* H<sub>4</sub>N<sub>2</sub>SO<sub>2</sub> [Fdd2]: r²SCAN+rVV10 shifted to the HSE06 gap n<sub>a</sub>(589 nm) 1.65, refractive index along the b axis at 589 nm 1.63, real part of the refractive index for E ∥ c at 589 nm 1.57
* C<sub>14</sub>H<sub>12</sub>F<sub>2</sub>N<sub>4</sub>S<sub>2</sub> [P-1]: r²SCAN+rVV10 shifted to the HSE06 gap principal refractive index at 589 nm (24° from b) 1.66, principal refractive index at 589 nm (axis inclined 38° to c) 2.03, principal refractive index at 589 nm (6° from a) 2.04
* AgBiF4 [I41md]: r²SCAN shifted to the HSE06 gap n(E ⊥ c) at 589 nm 1.68, real part of the refractive index for E ∥ c at 589 nm 1.70
* Mg<sub>2</sub>GaVN<sub>4</sub> [Pmn2<sub>1</sub>]: r²SCAN shifted to the HSE06 gap n<sub>a</sub>(589 nm) 2.50, refractive index along the b axis at 589 nm 2.38, real part of the refractive index for E ∥ c at 589 nm 2.49
* In₃UI₂Cl₆ [C2/m, no. 12]: r²SCAN+U shifted to the HSE06 gap principal refractive index at 589 nm (axis inclined 42° to c) 2.03, refractive index along the b axis at 589 nm 2.51, principal refractive index at 589 nm (35° from a) 3.13
* Ag₂AlSbS₄ [P1, no. 1]: r²SCAN shifted to the HSE06 gap principal refractive index at 589 nm (axis inclined 36° to c) 2.84, principal refractive index at 589 nm (51° from a) 2.91, principal refractive index at 589 nm (49° from b) 3.39
* Na<sub>3</sub>Tb<sub>2</sub>SbTe<sub>6</sub> [C2/m]: r²SCAN+rVV10 shifted to the HSE06 gap refractive index at 589 nm normal to the ab plane 3.19, refractive index along the b axis at 589 nm 3.76, n<sub>a</sub>(589 nm) 3.79
* AgCu(NH<sub>3</sub>)<sub>4</sub>(SCN)<sub>3</sub> [C2/m]: r²SCAN+rVV10 shifted to the HSE06 gap refractive index along the b axis at 589 nm 1.72, principal refractive index at 589 nm (axis inclined 18° to c) 1.78, principal refractive index at 589 nm (36° from a) 2.01
* Mn<sub>2</sub>(SO<sub>4</sub>)(OH)<sub>2</sub> [C2/c]: r²SCAN+U shifted to the HSE06 gap principal refractive index at 589 nm (25° from a) 1.68, refractive index along the b axis at 589 nm 1.69, principal refractive index at 589 nm (axis inclined 50° to c) 1.70
* MnVO<sub>4</sub> [Cm]: r²SCAN+U shifted to the HSE06 gap refractive index at 589 nm normal to the bc plane 2.67, refractive index along the b axis at 589 nm 3.13, real part of the refractive index for E ∥ c at 589 nm 3.38
* rhombohedral CrBr<sub>3</sub>: r²SCAN+U+rVV10 shifted to the HSE06 gap n(E ⊥ c) at 589 nm 2.36, real part of the refractive index for E ∥ c at 589 nm 2.24
* Sr<sub>2</sub>PuBr<sub>6</sub> [C2/m]: r²SCAN+rVV10 shifted to the HSE06 gap refractive index along the b axis at 589 nm 1.77, principal refractive index at 589 nm (20° from a) 1.77, principal refractive index at 589 nm (axis inclined 26° to c) 1.95
* BaSiF [R-3m]: r²SCAN shifted to the HSE06 gap n(E ⊥ c) at 589 nm 3.61, real part of the refractive index for E ∥ c at 589 nm 3.38
* AgGaS<sub>2</sub> [Pmn2<sub>1</sub>]: r²SCAN shifted to the HSE06 gap n<sub>a</sub>(589 nm) 2.67, refractive index along the b axis at 589 nm 2.95, real part of the refractive index for E ∥ c at 589 nm 2.91 [measured: AgGaS2 (I-42d): refractive index 2.3548 (single crystal, at 10000 nm, in the basal plane, 293 K), refractive index 2.4053 (at 1000 nm, along c)]
* K2AcBiTe4 [P2/m]: r²SCAN shifted to the HSE06 gap + spin-orbit coupling principal refractive index at 589 nm (axis inclined 8° to c) 3.33, refractive index along the b axis at 589 nm 4.27, refractive index n for 589 nm light polarised nearly normal to the b–c plane 3.94
* Ba<sub>7</sub>Ir<sub>6</sub>O<sub>19</sub> [C2/m]: r²SCAN shifted to the HSE06 gap principal refractive index at 589 nm (5° from a) 2.82, refractive index along the b axis at 589 nm 1.49, refractive index at 589 nm approximately along c* 2.23
* Li<sub>2</sub>CdI<sub>4</sub> [I-4]: r²SCAN shifted to the HSE06 gap + spin-orbit coupling n(E ⊥ c) at 589 nm 2.00, real part of the refractive index for E ∥ c at 589 nm 2.01
* NaPrFeH<sub>6</sub> [P3m1]: r²SCAN shifted to the HSE06 gap n(E ⊥ c) at 589 nm 2.38, real part of the refractive index for E ∥ c at 589 nm 2.23
* EuYAgTe<sub>3</sub> [Cmcm]: r²SCAN+rVV10 shifted to the HSE06 gap n<sub>a</sub>(589 nm) 2.94, refractive index along the b axis at 589 nm 3.05, real part of the refractive index for E ∥ c at 589 nm 3.00
* Si [Cmcm]: r²SCAN shifted to the HSE06 gap n<sub>a</sub>(589 nm) 3.50, refractive index along the b axis at 589 nm 3.55, real part of the refractive index for E ∥ c at 589 nm 3.54 [measured: Si (Fd-3m): refractive index 3.42 (mid-infrared), refractive index 3.4 (infrared)]
* C20H22F4I2N4O2 [P-1]: r²SCAN+rVV10 shifted to the HSE06 gap principal refractive index at 589 nm (50° from a) 1.61, principal refractive index at 589 nm (40° from a) 1.83, principal refractive index at 589 nm (axis inclined 46° to c) 1.97
* C<sub>18</sub>H<sub>32</sub>CuN<sub>2</sub>O<sub>16</sub> [P-1]: r²SCAN+rVV10 shifted to the HSE06 gap principal refractive index at 589 nm (5° from a) 1.47, principal refractive index at 589 nm (26° from b) 1.67, principal refractive index at 589 nm (axis inclined 51° to c) 1.73
* Cd<sub>3</sub>(AsO<sub>4</sub>)<sub>2</sub> [P-1]: r²SCAN shifted to the HSE06 gap principal refractive index at 589 nm (axis inclined 60° to c) 1.86, principal refractive index at 589 nm (axis inclined 32° to c) 1.90, principal refractive index at 589 nm (19° from a) 1.92
* Rb<sub>2</sub>K<sub>2</sub>RuO<sub>4</sub> [C2/m]: r²SCAN shifted to the HSE06 gap principal refractive index at 589 nm (27° from a) 1.81, principal refractive index at 589 nm (8° from b) 2.13, principal refractive index at 589 nm (axis inclined 40° to c) 2.23
* Fe<sub>2</sub>(TeO<sub>3</sub>)Cl<sub>2</sub> [P2<sub>1</sub>/m]: r²SCAN+U+rVV10 shifted to the HSE06 gap principal refractive index at 589 nm (axis inclined 5° to c) 2.02, refractive index along the b axis at 589 nm 2.04, refractive index n for 589 nm light polarised nearly normal to the b–c plane 2.18
* Sc<sub>2</sub>O(TeO<sub>3</sub>)<sub>2</sub> [C2/c]: r²SCAN shifted to the HSE06 gap refractive index n for 589 nm light polarised nearly normal to the b–c plane 2.01, refractive index along the b axis at 589 nm 2.04, principal refractive index at 589 nm (axis inclined 5° to c) 2.06
* BaCuCr<sub>2</sub>O<sub>8</sub> [P-1]: r²SCAN shifted to the HSE06 gap principal refractive index at 589 nm (axis inclined 32° to c) 2.11, principal refractive index at 589 nm (56° from b) 2.20, principal refractive index at 589 nm (26° from a) 2.24
* RbLiSeO<sub>4</sub> [P6<sub>3</sub>]: r²SCAN shifted to the HSE06 gap n(E ⊥ c) at 589 nm 1.59, real part of the refractive index for E ∥ c at 589 nm 1.58
* LiTlNpS3 [Cmcm]: r²SCAN shifted to the HSE06 gap n<sub>a</sub>(589 nm) 2.77, refractive index along the b axis at 589 nm 2.47, real part of the refractive index for E ∥ c at 589 nm 2.60
* C<sub>28</sub>H<sub>22</sub>Cl<sub>2</sub>N<sub>2</sub> [P-1]: r²SCAN+rVV10 shifted to the HSE06 gap principal refractive index at 589 nm (42° from a) 1.71, principal refractive index at 589 nm (28° from b) 2.25, principal refractive index at 589 nm (axis inclined 47° to c) 4.89
* Rb<sub>4</sub>Mg<sub>3</sub>H<sub>10</sub> [Cmce]: r²SCAN shifted to the HSE06 gap n<sub>a</sub>(589 nm) 1.74, refractive index along the b axis at 589 nm 1.74, real part of the refractive index for E ∥ c at 589 nm 1.75
* TlInP2S6 [P-1]: r²SCAN+rVV10 shifted to the HSE06 gap principal refractive index at 589 nm (23° from b) 2.47, principal refractive index at 589 nm (11° from a) 2.72, principal refractive index at 589 nm (axis inclined 30° to c) 2.80